r²SCAN+U predicts that CuMnTeO<sub>4</sub>F<sub>2</sub> (Pna2<sub>1</sub>) has a total magnetic moment per atom of 0.44 μB per atom. DFT (r2SCAN) gives the (110) surface of LiMnAl2 (Fm-3m) a surface formation energy of 1.23 J m⁻². DFT (r2SCAN) predicts that Ni<sub>6</sub>Pt<sub>5</sub> (P1) has an E<sub>form</sub> of -0.09 eV per atom. DFT (r2SCAN) gives TiGe<sub>5</sub> (P6<sub>3</sub>/mmc) a volume per atom of 19.0 Å³ per atom. r²SCAN+rVV10 predicts that Ge<sub>3</sub>MoN<sub>4</sub> (Pmc2<sub>1</sub>) has a ρ<sub>calc</sub> of 6.22 g cm⁻³, a ΔE vs. competing phases of 16 meV/atom, a cohesive energy of the solid of 4.98 eV per atom and a N(E<sub>F</sub>) of 0.07 per eV per atom. r²SCAN+U gives TiGeO<sub>2</sub> (P-1) an E<sub>form</sub> of -2.40 eV per atom. DFT (r2SCAN) gives Ca<sub>3</sub>DyAlTi<sub>3</sub>O<sub>12</sub>(11-3) (Pc) a surface formation energy of 1.41 J m⁻². r²SCAN+U gives MgNiFeRuO<sub>6</sub> (R3) a modulus of rigidity of 87 GPa and a modulus of elasticity in tension of 226 GPa. DFT (r2SCAN) predicts that ScRhIr<sub>5</sub>SnB (Imm2) has an E<sub>form</sub> of -0.51 eV per atom. DFT (r2SCAN) predicts that LiMnAs(001) (P4/nmm) (remark: may be polar) has a surface formation energy of 1.34 J m⁻². DFT (r2SCAN) gives Sr<sub>3</sub>NiZn<sub>2</sub>Sb<sub>4</sub> (Cm) a ρ<sub>calc</sub> of 5.72 g cm⁻³, a ΔE vs. competing phases of 117 meV/atom, a cohesive energy of the solid of 3.03 eV per atom and a N(E<sub>F</sub>) of 0.26 per eV per atom. r²SCAN+U+rVV10 gives Ca<sub>3</sub>Cu<sub>8</sub>O<sub>11</sub> (Pmmn) an E<sub>form</sub> of -1.46 eV per atom.